DFT results

Task: estimate the r2SCAN+rVV10//rev-vdW-DF2 result for the reaction Ru(chd)(CO)3(g) + 6 Al(CH3)3(g) → RuAl6(s) + chd(g) + 3 CO(g) + 18 CH3(g) (chd: 1,3-cyclohexadiene) (remark: this method missed its lab check, putting depositions too far uphill).
Answer: electronic reaction energy 29.79 eV, reaction free energy with each gas at 1 bar (200 °C) 18.57 eV, reaction free energy with each gas at 1 bar (300 °C) 16.58 eV and reaction free energy with each gas at 1 bar (400 °C) 14.62 eV

Q: What does RPBE//rev-vdW-DF2 give for the reaction TiCpCl3(g) + 5/2 [AlCl3]2(g) + 15/2 H2(g) → Al3Ti(s) + AlCp(g) + AlCl3(g) + 15 HCl(g) (remark: this method missed its lab check, putting depositions too far uphill)?
A: The electronic reaction energy is 17.42 eV, the reaction free energy with each gas at 1 bar (200 °C) is 12.99 eV, the reaction free energy with each gas at 1 bar (300 °C) is 12.10 eV and the reaction free energy with each gas at 1 bar (400 °C) is 11.23 eV.

Task: estimate the RPBE//rev-vdW-DF2 result for the reaction Ir(CH2CHCHCH2)Cp(g) + 9 (CH3)2NNH2(g) → Ir(s) + 9 CH3NCH2(g) + 9 HCN(g) + 29/2 H2(g) (remark: this method missed its lab check, putting depositions too far uphill).
Answer: electronic reaction energy 11.25 eV, reaction free energy with each gas at 1 bar (200 °C) -8.66 eV, reaction free energy with each gas at 1 bar (300 °C) -11.93 eV and reaction free energy with each gas at 1 bar (400 °C) -15.25 eV

Task: estimate the RPBE//rev-vdW-DF2 result for the reaction 1/2 Ni2Si(s) + SiH2I2(g) → NiSi(s) + 1/2 SiI4(g) + H2(g) (remark: not checked against measurements).
Answer: electronic reaction energy -0.09 eV, reaction free energy with each gas at 1 bar (200 °C) -0.26 eV, reaction free energy with each gas at 1 bar (300 °C) -0.29 eV and reaction free energy with each gas at 1 bar (400 °C) -0.32 eV

Task: estimate the r2SCAN+rVV10//rev-vdW-DF2 result for the reaction Co(iPr-dad)2(g) + 2 SiH2I2(g) → CoSi2(s) + 3 CH3CCH(g) + 2 CH3CN(g) + 1/2 C2H4(g) + 2 HCN(g) + 5 H2(g) + 4 HI(g) (iPr-dad: 1,4-diisopropyl-1,4-diazabutadiene) (remark: this method missed its lab check, putting depositions too far uphill).
Answer: electronic reaction energy 15.40 eV, reaction free energy with each gas at 1 bar (200 °C) 3.93 eV, reaction free energy with each gas at 1 bar (300 °C) 1.94 eV and reaction free energy with each gas at 1 bar (400 °C) -0.07 eV

Task: estimate the r2SCAN+rVV10//rev-vdW-DF2 result for the reaction RhCl(PF3)2(g) + 2 N2O(g) → Rh(s) + 2 POF3(g) + 1/2 Cl2(g) + 2 N2(g) (remark: this method missed its lab check, putting depositions too far uphill).
Answer: electronic reaction energy -5.76 eV, reaction free energy with each gas at 1 bar (200 °C) -6.71 eV, reaction free energy with each gas at 1 bar (300 °C) -6.89 eV and reaction free energy with each gas at 1 bar (400 °C) -7.06 eV

Task: estimate the rev-vdW-DF2 result for the reaction 2 CoCp(CO)2(g) + 9 AlH3(N(CH3)3)(g) → Co2Al9(s) + 2 CpH(g) + 9 N(CH3)3(g) + 4 CO(g) + 25/2 H2(g) (remark: this method missed its lab check, putting depositions too far uphill).
Answer: electronic reaction energy -0.01 eV, reaction free energy with each gas at 1 bar (200 °C) -10.30 eV, reaction free energy with each gas at 1 bar (300 °C) -12.30 eV and reaction free energy with each gas at 1 bar (400 °C) -14.31 eV

Q: What does RPBE//rev-vdW-DF2 give for the reaction 5 TaN(s) + NH3(g) → Ta5N6(s) + 3/2 H2(g) (remark: not checked against measurements)?
A: The electronic reaction energy is 0.42 eV, the reaction free energy with each gas at 1 bar (200 °C) is -0.15 eV, the reaction free energy with each gas at 1 bar (300 °C) is -0.19 eV and the reaction free energy with each gas at 1 bar (400 °C) is -0.25 eV.

Task: estimate the optB88-vdW//rev-vdW-DF2 result for the reaction 8 RuAl(s) + Ru3(CO)12(g) → 4 Al2O3(s) + 11 Ru(s) + 12 C(s) (remark: this method missed its lab check, putting depositions too far uphill).
Answer: electronic reaction energy -38.18 eV, reaction free energy with each gas at 1 bar (200 °C) -34.37 eV, reaction free energy with each gas at 1 bar (300 °C) -33.61 eV and reaction free energy with each gas at 1 bar (400 °C) -32.82 eV

Q: What does r2SCAN+rVV10//rev-vdW-DF2 give for the reaction RuF5(g) + 5/3 NH3(g) → Ru(s) + 5/6 N2(g) + 5 HF(g) (remark: this method missed its lab check, putting depositions too far uphill)?
A: The electronic reaction energy is -2.39 eV, the reaction free energy with each gas at 1 bar (200 °C) is -4.48 eV, the reaction free energy with each gas at 1 bar (300 °C) is -4.87 eV and the reaction free energy with each gas at 1 bar (400 °C) is -5.27 eV.

Task: estimate the optB88-vdW//rev-vdW-DF2 result for the reaction Ti(N(CH3)2)4(g) + 2 SiCl4(g) + 2 H2(g) → TiSi2(s) + 4 CH3NCH2(g) + 8 HCl(g) (remark: this method missed its lab check, putting depositions too far uphill).
Answer: electronic reaction energy 11.56 eV, reaction free energy with each gas at 1 bar (200 °C) 5.92 eV, reaction free energy with each gas at 1 bar (300 °C) 4.89 eV and reaction free energy with each gas at 1 bar (400 °C) 3.85 eV

Q: What does rev-vdW-DF2 give for the reaction 17/4 NbSi2(s) + Nb(N(CH3)2)5(g) → 5/4 Si3N4(s) + 21/4 NbC(s) + 19/4 SiC(s) + 15 H2(g) (remark: this method missed its lab check, putting depositions too far uphill)?
A: The electronic reaction energy is -7.60 eV, the reaction free energy with each gas at 1 bar (200 °C) is -18.10 eV, the reaction free energy with each gas at 1 bar (300 °C) is -19.61 eV and the reaction free energy with each gas at 1 bar (400 °C) is -21.15 eV.

Q: What does RPBE//rev-vdW-DF2 give for the reaction MoOCl4(g) → Mo(s) + 2 Cl2(g) + 1/2 O2(g) (remark: this method missed its lab check, putting depositions too far uphill)?
A: The electronic reaction energy is 6.66 eV, the reaction free energy with each gas at 1 bar (200 °C) is 5.67 eV, the reaction free energy with each gas at 1 bar (300 °C) is 5.48 eV and the reaction free energy with each gas at 1 bar (400 °C) is 5.29 eV.

Q: What does rev-vdW-DF2 give for the reaction 2 Al(CH3CH(CH2)CH3)3(g) + IrCp(CO)2(g) → IrAl(s) + AlCp(g) + 6 CH3C(CH2)CH3(g) + 2 CO(g) + 3 H2(g) (remark: this method missed its lab check, putting depositions too far uphill)?
A: The electronic reaction energy is 4.19 eV, the reaction free energy with each gas at 1 bar (200 °C) is -3.04 eV, the reaction free energy with each gas at 1 bar (300 °C) is -4.34 eV and the reaction free energy with each gas at 1 bar (400 °C) is -5.64 eV.

Task: estimate the optB88-vdW//rev-vdW-DF2 result for the reaction consuming 2 RuH2(PF3)4(g) and 6 SiH3Cl(g) and releasing 8 PF3(g), 3 SiCl2(g) and 11 H2(g) per Ru2Si3(s) formed (remark: this method missed its lab check, putting depositions too far uphill).
Answer: electronic reaction energy 5.06 eV, reaction free energy with each gas at 1 bar (200 °C) -4.91 eV, reaction free energy with each gas at 1 bar (300 °C) -6.78 eV and reaction free energy with each gas at 1 bar (400 °C) -8.63 eV

Task: estimate the r2SCAN+rVV10//rev-vdW-DF2 result for the reaction 27/2 NiSi2(s) + Ni(dmap)2(g) → 1/2 Si3N4(s) + 29/2 NiSi(s) + SiO2(s) + 10 SiC(s) + 12 H2(g) (dmap: 1-dimethylamino-2-propoxide) (remark: this method missed its lab check, putting depositions too far uphill).
Answer: electronic reaction energy -12.01 eV, reaction free energy with each gas at 1 bar (200 °C) -20.13 eV, reaction free energy with each gas at 1 bar (300 °C) -21.27 eV and reaction free energy with each gas at 1 bar (400 °C) -22.43 eV

Task: estimate the optB88-vdW//rev-vdW-DF2 result for the reaction 2 CoCp2(g) + 5/2 [Al(N(CH3)2)3]2(g) + 5/2 H2(g) → Co2Al5(s) + 15 CH3NCH2(g) + 10 C2H4(g) (remark: this method missed its lab check, putting depositions too far uphill).
Answer: electronic reaction energy 22.79 eV, reaction free energy with each gas at 1 bar (200 °C) 6.32 eV, reaction free energy with each gas at 1 bar (300 °C) 3.18 eV and reaction free energy with each gas at 1 bar (400 °C) 0.07 eV

Q: What does r2SCAN+rVV10//rev-vdW-DF2 give for the reaction Ti(C6H6)2(g) + Al(C2H5)3(g) → TiAl(s) + 3/2 C6H6(g) + 9/2 C2H4(g) (remark: this method missed its lab check, putting depositions too far uphill)?
A: The electronic reaction energy is 2.57 eV, the reaction free energy with each gas at 1 bar (200 °C) is -0.35 eV, the reaction free energy with each gas at 1 bar (300 °C) is -0.91 eV and the reaction free energy with each gas at 1 bar (400 °C) is -1.47 eV.

Q: What does r2SCAN+rVV10//rev-vdW-DF2 give for the reaction Co(acac)3(g) + 15/2 H2(g) → Co(s) + 6 CO(g) + 9 CH4(g) (acac: acetylacetonate) (remark: this method missed its lab check, putting depositions too far uphill)?
A: The electronic reaction energy is 0.74 eV, the reaction free energy with each gas at 1 bar (200 °C) is -4.43 eV, the reaction free energy with each gas at 1 bar (300 °C) is -5.58 eV and the reaction free energy with each gas at 1 bar (400 °C) is -6.68 eV.

Q: What does r2SCAN+rVV10//rev-vdW-DF2 give for the reaction consuming 2 Ni(CO)4(g) and 3 SiH2I2(g) and releasing 2 SiHI3(g), 8 CO(g) and 2 H2(g) per Ni2Si(s) formed (remark: this method missed its lab check, putting depositions too far uphill)?
A: The electronic reaction energy is 4.15 eV, the reaction free energy with each gas at 1 bar (200 °C) is -0.58 eV, the reaction free energy with each gas at 1 bar (300 °C) is -1.47 eV and the reaction free energy with each gas at 1 bar (400 °C) is -2.36 eV.

Task: estimate the rev-vdW-DF2 result for the reaction 1/2 [Sc(N(CH3)2)3]2(g) + 3 AlH3(N(CH3)3)(g) → Al3Sc(s) + 3 N(CH3)3(g) + 3 HCN(g) + 6 H2(g) + 3 CH4(g) (remark: this method missed its lab check, putting depositions too far uphill).
Answer: electronic reaction energy 4.21 eV, reaction free energy with each gas at 1 bar (200 °C) -3.92 eV, reaction free energy with each gas at 1 bar (300 °C) -5.42 eV and reaction free energy with each gas at 1 bar (400 °C) -6.92 eV

Task: estimate the rev-vdW-DF2 result for the reaction 3 Rh(CH2CHCH2)(CO)2(g) + 4 SiH4(g) → Rh3Si4(s) + 3 CH3CHCH2(g) + 6 CO(g) + 13/2 H2(g) (remark: this method missed its lab check, putting depositions too far uphill).
Answer: electronic reaction energy -3.66 eV, reaction free energy with each gas at 1 bar (200 °C) -8.90 eV, reaction free energy with each gas at 1 bar (300 °C) -9.94 eV and reaction free energy with each gas at 1 bar (400 °C) -10.97 eV

Q: What does r2SCAN+rVV10//rev-vdW-DF2 give for the heterogeneous reaction MoI4(gas) + 9 SiH2Cl2(gas) → MoSi2(solid) + SiI4(gas) + 6 SiHCl3(gas) + 6 H2(gas) (remark: this method missed its lab check, putting depositions too far uphill)?
A: The electronic reaction energy is -3.49 eV, the reaction free energy with each gas at 1 bar (200 °C) is -4.54 eV, the reaction free energy with each gas at 1 bar (300 °C) is -4.71 eV and the reaction free energy with each gas at 1 bar (400 °C) is -4.90 eV.

Task: estimate the optB88-vdW//rev-vdW-DF2 result for the reaction Ni(tmeda)Cl2(g) + 3 SiH2Cl2(g) → NiSi2(s) + tmeda(g) + SiCl2(g) + 6 HCl(g) (tmeda: tetramethylethylenediamine) (remark: this method missed its lab check, putting depositions too far uphill).
Answer: electronic reaction energy 4.40 eV, reaction free energy with each gas at 1 bar (200 °C) 1.51 eV, reaction free energy with each gas at 1 bar (300 °C) 0.96 eV and reaction free energy with each gas at 1 bar (400 °C) 0.40 eV